Simulation summary

At the DFT (r2SCAN) level, orthorhombic Sr₃Ir₃Ga₈ (space group Immm, orthorhombic) shows a mean Bader basin volume (Sr) of 17.8 Å³, a mean Bader basin volume (Ir) of 23.3 Å³ and a mean Bader basin volume (Ga) of 19.2 Å³.